First-principles data

Q: What does r²SCAN+rVV10 give for PtTe2 monolayer/TiTe2?
A: The unrelaxed W_sep is 0.277 J m⁻², the interfacial separation d_int is 3.556 Å, the WF of the contact is 5.032 eV and the E_vac(with sheet) − E_vac(without sheet) is -0.289 eV.

Task: estimate the r2SCAN result for a Mo2B/Ge (110) Schottky junction.
Answer: interface energy E_int 1.52 J m⁻²

Task: estimate the r²SCAN+rVV10 with HSE06 band edges result for a BaSnF6 (10-10) (R-3)/HfZrO4 (001) (P21) [ferroelectric hafnia (100)] stack.
Answer: band offset VBM(film) − VBM(substrate) -3.32 eV and band offset CBM(film) − CBM(substrate) -1.29 eV

Task: estimate the r²SCAN+rVV10 with HSE06 band edges result for Ia-3 Sc2O3(100) on P2/c ScNbO4(010).
Answer: band offset VBM(film) − VBM(substrate) 0.28 eV and band offset CBM(film) − CBM(substrate) 0.83 eV

Task: estimate the r²SCAN+rVV10 result for Ta(110) on Ti-ended PbTiO3(100) (tetragonal perovskite structure) (remark: this method failed its lab check).
Answer: interfacial work of separation 2.50 J m⁻², min(W_sep, 2γ_metal) 2.50 J m⁻² and angle of contact 97 deg

Task: estimate the r2SCAN result for a TiCu2Al/GaP (001) Schottky junction.
Answer: interface energy E_int 0.94 J m⁻²

Task: estimate the r²SCAN+rVV10 result for Sn2S3 (001) (Pnma)/CaMg2As2 (0001) (P-3m1).
Answer: interfacial work of separation 0.49 J m⁻², minimum atom–atom distance between film and substrate 2.51 Å and interfacial dipole shift 0.84 eV

Q: What does r²SCAN+rVV10 with HSE06 band edges give for the ZrSSe/WSSe vdW heterojunction (remark: this method failed a lab check: barrier for holes)?
A: The band offset VBM(bottom layer) − VBM(top layer) is 1.047 eV.

Task: estimate the r²SCAN+rVV10 result for Ag (111) (Fm-3m)/As2O5 (101) (P212121).
Answer: minimum atom–atom distance between film and substrate 2.26 Å and interfacial dipole shift -1.24 eV

Q: What does r²SCAN+rVV10 with HSE06 band edges give for Pnma ZrPtGe(101) on R-3m GaGeTe(0001) (remark: this method failed a lab check: a barrier's change between two metals on one substrate)?
A: The n-type SBH is 0.32 eV and the p-type SBH is 0.49 eV.

Q: What does r2SCAN give for Br as an interstitial at the interface of Si0.5Ge0.5 on Ge(001) (0.78×10¹⁴ per cm²) (remark: the alloy is an ordered stand-in)?
A: The E(impurity at interface) − E(impurity in bulk Ge) is -0.16 eV and the segregation energy from bulk Si0.5Ge0.5 is 0.10 eV.

Task: estimate the r²SCAN with HSE06 band edges result for the amorphous HfSiO4–crystalline NbZrC2 interface, interfacial oxygen 2 nm⁻² (remark: a learned potential made the glass; doubtful).
Answer: p-type SBH 3.085 eV

Q: What does r²SCAN+rVV10 give for CuAl2 (110) (I4/mcm)/AuSn (10-11) (P63/mmc)?
A: The interfacial work of separation is 1.92 J m⁻², the minimum atom–atom distance between film and substrate is 2.48 Å and the contact potential difference (CPD) is -0.21 eV.

Task: estimate the r²SCAN+rVV10 with HSE06 band edges result for monolayer SnO on VSe2 (remark: this method failed a lab check: a barrier's change between two contacts, against spectra).
Answer: n-type SBH 2.717 eV and p-type SBH 1.271 eV

Task: estimate the r²SCAN+rVV10 with HSE06 band edges result for LaS (100) (Fm-3m) on top of SrSi6N8 (100) (Imm2) (remark: this method failed a lab check: a barrier's change between two metals on one substrate).
Answer: n-type SBH 1.60 eV and p-type SBH 2.84 eV

Task: estimate the r2SCAN result for NbSi2 on AlGaN2(0001).
Answer: interface energy E_int 2.16 J m⁻²

Task: estimate the dielectric-dependent PBE0 result for an amorphous Si0.6Pr0.4O1.8 gate dielectric on GaN (remark: a learned potential made the glass; 4f levels left out).
Answer: calculated band gap of the dielectric 7.193 eV

Q: What does r²SCAN+rVV10 give for I4/mmm VNi3(001) on P213 RuSi(100)?
A: The minimum atom–atom distance between film and substrate is 2.30 Å and the interfacial dipole shift is 0.12 eV.

Task: estimate the HSE06 + spin-orbit coupling result for the Mg0.1875Zn0.8125O/Cd0.25Zn0.75O heterojunction, coherently strained to (0001)-oriented Cd0.25Zn0.75O.
Answer: band offset CBM(second layer) − CBM(first layer) -0.716 eV, calculated energy gap of the first layer 2.867 eV and calculated energy gap of the second layer 1.906 eV

Q: What does r²SCAN+rVV10 give for Ni2In3 (0001) (P-3m1)/As2Te3 (001) (C2/m) (remark: this method failed a lab check: work of separation)?
A: The interfacial work of separation is 1.24 J m⁻².

Task: estimate the r²SCAN+rVV10 with HSE06 band edges result for P21/m HfS3(001) on Pnma YF3(010).
Answer: band offset VBM(film) − VBM(substrate) 3.89 eV and band offset CBM(film) − CBM(substrate) -4.48 eV

Task: estimate the r²SCAN+rVV10 result for RuAl (100) (Pm-3m)/LaCuOS (001) (P4/nmm).
Answer: minimum atom–atom distance between film and substrate 2.35 Å and interfacial dipole shift 0.10 eV

Task: estimate the r²SCAN with HSE06 band edges result for a Re/CdS (10-10) Schottky junction (remark: this method failed a lab check: a barrier's change between two contacts on one III–V crystal; this method failed a lab check: a barrier's change between two nitrides or other such compounds on Si or Ge).
Answer: n-type SBH 0.06 eV and p-type SBH 2.11 eV

Task: estimate the r²SCAN+rVV10 with HSE06 band edges result for the SiH/HfNCl vdW heterojunction (remark: this method failed a lab check: barrier for holes).
Answer: band offset VBM(bottom layer) − VBM(top layer) -1.908 eV